At the DFT (r2SCAN) level, V3C2P (P63/mmc) shows a mass per unit volume of 5.58 g/cm3, a decomposition energy ΔEd (compound minus competing phases) of 60 meV atom⁻¹, a cohesive energy per atom of 6.10 eV atom⁻¹ and a density of states at the Fermi level of 0.67 per eV per atom.
According to r²SCAN+rVV10, GaAlN2 (Pmn21) has a mass per unit volume of 4.78 g/cm3, a decomposition energy ΔEd (compound minus competing phases) of 5 meV atom⁻¹ and a cohesive energy per atom of 5.28 eV atom⁻¹.
According to DFT (r2SCAN), Ta4OsSi3 (I4/mcm) has a mass per unit volume of 13.61 g/cm3, a decomposition energy ΔEd (compound minus competing phases) of 61 meV atom⁻¹, a cohesive energy per atom of 7.32 eV atom⁻¹ and a density of states at the Fermi level of 0.53 per eV per atom.
Measurements on MoN (hexagonal) find a density of 9.2 g/cm³ (298 K). According to DFT (r2SCAN), molybdenum mononitride (Pm-3m) has a mass per unit volume of 7.98 g/cm3, a cohesive energy per atom of 5.65 eV atom⁻¹ and a density of states at the Fermi level of 0.38 per eV per atom.
Measurements on Ti2InN (P63/mmc) find a density of 6.54 g/cm³ (theoretical density from lattice parameters). According to DFT (r2SCAN), Ti2InN (P63/mmc) has a mass per unit volume of 6.52 g/cm3, a decomposition energy ΔEd (compound minus competing phases) of -52 meV atom⁻¹, a cohesive energy per atom of 5.35 eV atom⁻¹ and a density of states at the Fermi level of 0.54 per eV per atom.
At the r²SCAN+U level, CsMnCrF7 (C2) shows a mass per unit volume of 4.12 g/cm3 and a decomposition energy ΔEd (compound minus competing phases) of 21 meV atom⁻¹.
According to DFT (r2SCAN), Zr6NbN8 (Amm2) (spin-restricted) has a mass per unit volume of 6.67 g/cm3, a cohesive energy per atom of 7.02 eV atom⁻¹ and a density of states at the Fermi level of 0.205 per eV per atom.
In the lab, NbB2 (P6/mmm) shows a density of 6.9 g/cm³ and a cohesive energy of 480.3 kcal/mol (derived from the formation enthalpy). At the DFT (r2SCAN) level, hexagonal niobium diboride shows a mass per unit volume of 6.87 g/cm3, a decomposition energy ΔEd (compound minus competing phases) of 2 meV atom⁻¹, a cohesive energy per atom of 7.03 eV atom⁻¹ and a density of states at the Fermi level of 0.33 per eV per atom.
Experimentally, PbO2 (P42/mnm) has a cohesive energy of 970.7 kJ/mol, or 3.354 eV per atom (298 K). Experimentally, PbO2 (phase not stated) has a density of 9375 kg/m³ (tetragonal). According to DFT (r2SCAN), lead dioxide (Fm-3m) has a mass per unit volume of 10.51 g/cm3, a decomposition energy ΔEd (compound minus competing phases) of 118 meV atom⁻¹, a cohesive energy per atom of 3.64 eV atom⁻¹ and a density of states at the Fermi level of 0.13 per eV per atom.
According to r²SCAN+U, Cu2O(SeO3) (C2/m) has a mass per unit volume of 4.36 g/cm3 and a decomposition energy ΔEd (compound minus competing phases) of 65 meV atom⁻¹.
According to DFT (r2SCAN), HfTiOs2 (Fm-3m) has a mass per unit volume of 15.86 g/cm3, a decomposition energy ΔEd (compound minus competing phases) of 46 meV atom⁻¹, a cohesive energy per atom of 7.56 eV atom⁻¹ and a density of states at the Fermi level of 0.13 per eV per atom.
At the DFT-PBEsol level, V2Be3Zn (P63/mmc) shows a mass per unit volume of 5.20 g/cm3, a decomposition energy ΔEd (compound minus competing phases) of 26 meV atom⁻¹ and a density of states at the Fermi level of 0.60 per eV per atom.
According to r²SCAN+rVV10, Sr3YO4 (P2/c) has a mass per unit volume of 5.42 g/cm3, a decomposition energy ΔEd (compound minus competing phases) of 87 meV atom⁻¹, a cohesive energy per atom of 5.75 eV atom⁻¹ and a density of states at the Fermi level of 0.20 per eV per atom.
According to r²SCAN+rVV10, LiAgSe2 (P21/c) has a mass per unit volume of 5.50 g/cm3, a decomposition energy ΔEd (compound minus competing phases) of 108 meV atom⁻¹ and a cohesive energy per atom of 3.02 eV atom⁻¹.
According to DFT (r2SCAN), fluorite-type PtSn2 (Fm-3m) has a mass per unit volume of 10.54 g/cm3, a decomposition energy ΔEd (compound minus competing phases) of -10 meV atom⁻¹, a cohesive energy per atom of 4.47 eV atom⁻¹ and a density of states at the Fermi level of 0.30 per eV per atom.
At the DFT (r2SCAN) level, Sr5Ge2N6 (C2/m) shows a mass per unit volume of 4.83 g/cm3, a decomposition energy ΔEd (compound minus competing phases) of 32 meV atom⁻¹ and a cohesive energy per atom of 4.27 eV atom⁻¹.
According to DFT (r2SCAN), Li2AgTaTe4 (P-42m) has a mass per unit volume of 5.30 g/cm3, a decomposition energy ΔEd (compound minus competing phases) of 52 meV atom⁻¹ and a cohesive energy per atom of 3.48 eV atom⁻¹.
Experimentally, CaVO3 (perovskite type, Pnma) has a density of 4.291 g/cm³ (X-ray cell volume). At the r²SCAN+U level, CaVO3 (P-1) shows a mass per unit volume of 3.88 g/cm3 and a decomposition energy ΔEd (compound minus competing phases) of 69 meV atom⁻¹.
According to r²SCAN+rVV10, Ba3ScSbTeS3 (P-3) has a mass per unit volume of 4.86 g/cm3, a decomposition energy ΔEd (compound minus competing phases) of 77 meV atom⁻¹ and a cohesive energy per atom of 4.84 eV atom⁻¹.
According to DFT (r2SCAN), Zr3Re3O (Fd-3m) has a mass per unit volume of 12.32 g/cm3, a decomposition energy ΔEd (compound minus competing phases) of 36 meV atom⁻¹ and a density of states at the Fermi level of 0.84 per eV per atom.
At the r²SCAN+rVV10 level, W2Se3S (R3m) shows a mass per unit volume of 8.80 g/cm3, a decomposition energy ΔEd (compound minus competing phases) of 12 meV atom⁻¹ and a cohesive energy per atom of 5.34 eV atom⁻¹.
At the r²SCAN+rVV10 level, In2GeTe3 (Immm) shows a mass per unit volume of 6.64 g/cm3, a decomposition energy ΔEd (compound minus competing phases) of 96 meV atom⁻¹, a cohesive energy per atom of 3.05 eV atom⁻¹ and a density of states at the Fermi level of 0.41 per eV per atom.
According to r²SCAN+rVV10, KTlSe (Pbcm) has a mass per unit volume of 5.82 g/cm3, a decomposition energy ΔEd (compound minus competing phases) of -37 meV atom⁻¹ and a cohesive energy per atom of 2.89 eV atom⁻¹.
According to DFT (r2SCAN), SrSnF4 (P4/nmm) has a mass per unit volume of 4.91 g/cm3, a decomposition energy ΔEd (compound minus competing phases) of 27 meV atom⁻¹ and a cohesive energy per atom of 4.74 eV atom⁻¹.